Simulation summary

[WC] Hf6C3N2O (C2/m), (100) surface, 6.8 Å film: near-Fermi-level density of states (DOS, window half-width ≈ 0.2 eV) = 0.221 states/eV per atom
[r2SCAN] Si2Ge3C3 (Cm): polycrystalline shear wave velocity = 5.107 km s⁻¹, Debye temperature from elastic constants = 701.1 K
[r2SCAN] ZnGeSn2O6 (No. 146), Cu on the Zn site (Cu(Zn)), on 1 of 4 sublattice sites: lattice parameter along the a axis = 5.421 Å, c = 14.11 Å, average bond length at the dopant site (6 nearest neighbors) = 2.414 Å, per-atom volume change ΔV/V0 = 0.144 %
[r2SCAN+D3(BJ)-ATM] Sr2GeO4 (Fddd), (010) surface, 5.2 Å film: calculated bandgap energy = 3.37 eV
[HSE06] CaMnF5 (No. 15) (remark: not the ground state; doubtful): calculated largest gap near EF = 3.101 eV
[HISS] Ti6V2CN3 (Cm), Pb substituting for Ti (site 1 of 6), 1 in 18: near-Fermi-level density of states (DOS, window half-width ≈ 0.4 eV) = 0.385 states/eV per atom
[PET-OMat-S+D3(BJ) (machine-learned potential)] MgGeSbAs (No. 24): heat of formation = -0.08 eV per atom
[LDA] Cu2SnCl6 (No. 146), 2D slab, 1L nanosheet: harmonic mean of the directional hole effective masses = 1.868 m_e
[HSE06] AcScTeO6 (No. 149), (11-20) facet, 5.4-Å-thick slab: average nearest-neighbor distance = 1.909 Å, film thickness measured between the outermost atomic centers = 4.551 Å, minimum distance between any two atoms = 1.816 Å
[PET-OMat-S (machine-learned potential)] PbCdSn2Se4 (No. 10), neutral antisite Cd on the Sn sublattice (Cd(Sn)) (site 2 of 2), 32-atom supercell, referenced to the pure elements: defect formation energy = -0.19 eV
[PBEsol] Cd2Zn3S2Te3 (Cm), Ga substituting for Cd (next to 4 Te), 1 in 6 (remark: doubtful): cell spin magnetic moment = 0.333 μ_B, maximum site-projected spin moment = 0.055 μ_B
[LDA] MoIr3Al2 (P4/mmm), (110) surface, 8.1 Å film: E_vac − EF = 5.12 eV
[PBEsol] BaZn6Si2 (No. 123), Ag on the Zn site (Ag(Zn)) (12-fold site), on 1 of 24 sublattice sites: energy of substitution = -0.49 eV
[optB86b-vdW] LiNbO3-type ZnTiO3 (No. 161): calculated largest gap near EF = 2.828 eV, calculated energy separation between the highest filled and lowest empty states = 2.828 eV; vs expt.: ZnTiO3 (R-3): band gap = 3.1 eV
[r2SCAN] ZrAgAl (P31m), neutral Ag interstitial, 27-atom cell, from the pure elements: defect formation energy = 2.21 eV
[r2SCAN+D3(BJ)-ATM] Nb4Ru5Zn (No. 123), (110) facet, 6.7-Å-thick slab: specific surface energy = 2.41 J/m^2